Q: What does DFT-r2SCAN give for SrBaGeO4 (P2_1/m)?
A: The mean Bader charge on barium atoms is 1.63 e, the mean Bader charge on strontium atoms is 1.61 e, the mean Bader charge on germanium atoms is 2.33 e and the mean Bader charge on oxygen atoms is -1.39 e.

Task: estimate the DFT-r2SCAN result for Hf3SnB (Cmcm).
Answer: mean Bader charge on hafnium atoms 1.31 e, mean Bader charge on tin atoms -1.62 e and mean Bader charge on boron atoms -2.30 e

Task: estimate the r2SCAN+rVV10 result for ordered ZnTe0.5Se0.5 (R3m).
Answer: mean Bader charge on zinc atoms 0.71 e, mean Bader charge on tellurium atoms -0.59 e and mean Bader charge on selenium atoms -0.82 e

Task: estimate the r2SCAN+U result for the cesium copper zirconium fluoride Cs2Cu3ZrF12 (R-3m).
Answer: mean Bader charge on cesium atoms 0.95 e, mean Bader charge on copper atoms 1.45 e, mean Bader charge on zirconium atoms 2.86 e and mean Bader charge on fluorine atoms -0.76 e

Q: What does DFT-r2SCAN give for the barium aluminum germanide Ba3Al2Ge4 (C2/m)?
A: The mean Bader charge on barium atoms is 1.19 e, the mean Bader charge on aluminum atoms is 1.43 e and the mean Bader charge on germanium atoms is -1.61 e.

Task: estimate the DFT-r2SCAN result for SrMg2Pt intermetallic (Cmcm).
Answer: mean Bader charge on strontium atoms 1.28 e, mean Bader charge on magnesium atoms 1.07 e and mean Bader charge on platinum atoms -3.43 e

Task: estimate the DFT-r2SCAN result for the sodium strontium cerium fluoride Na2SrCeF8 (I-4m2).
Answer: mean Bader charge on sodium atoms 0.92 e, mean Bader charge on strontium atoms 1.72 e, mean Bader charge on cerium atoms 2.66 e and mean Bader charge on fluorine atoms -0.78 e

Task: estimate the DFT-r2SCAN result for Sc8CTe3S3 (R-3m).
Answer: mean Bader charge on scandium atoms 1.53 e, mean Bader charge on carbon atoms -2.49 e, mean Bader charge on tellurium atoms -1.44 e and mean Bader charge on sulfur atoms -1.82 e

Task: estimate the DFT-r2SCAN result for Mg8Pd2Pt intermetallic (C2/m).
Answer: mean Bader charge on magnesium atoms 1.46 e, mean Bader charge on palladium atoms -3.70 e and mean Bader charge on platinum atoms -4.30 e

Q: What does DFT-r2SCAN give for the niobium gallium carbide Nb4GaC2 (Cmcm)?
A: The mean Bader charge on niobium atoms is 1.22 e, the mean Bader charge on gallium atoms is -1.10 e and the mean Bader charge on carbon atoms is -1.89 e.

Q: What does DFT-r2SCAN give for Y2NiPtBi2 (Pm)?
A: The mean Bader charge on yttrium atoms is 1.69 e, the mean Bader charge on nickel atoms is -0.82 e, the mean Bader charge on platinum atoms is -1.53 e and the mean Bader charge on bismuth atoms is -0.51 e.

Q: What does DFT-r2SCAN give for Zr2ZnGa2 (C2/m)?
A: The mean Bader charge on zirconium atoms is 1.34 e, the mean Bader charge on zinc atoms is -0.60 e and the mean Bader charge on gallium atoms is -1.04 e.

Q: What does DFT-r2SCAN give for the thulium iridium boride TmIr3B2 (P6/mmm)?
A: The mean Bader charge on thulium atoms is 1.76 e, the mean Bader charge on iridium atoms is -0.62 e and the mean Bader charge on boron atoms is 0.06 e.

Task: estimate the DFT-r2SCAN result for the iron germanide Fe3Ge4 (C2/m).
Answer: mean Bader charge on iron atoms 0.16 e and mean Bader charge on germanium atoms -0.12 e

Q: What does DFT-r2SCAN give for Fr2KZrOF5 (I4mm)?
A: The mean Bader charge on francium atoms is 0.92 e, the mean Bader charge on potassium atoms is 0.89 e, the mean Bader charge on zirconium atoms is 2.71 e, the mean Bader charge on oxygen atoms is -1.29 e and the mean Bader charge on fluorine atoms is -0.83 e.

Task: estimate the DFT-r2SCAN result for the lithium vanadium cobalt antimonide LiV3Co4Sb4 (I-42m).
Answer: mean Bader charge on lithium atoms 0.85 e, mean Bader charge on vanadium atoms 1.08 e, mean Bader charge on cobalt atoms -0.76 e and mean Bader charge on antimony atoms -0.26 e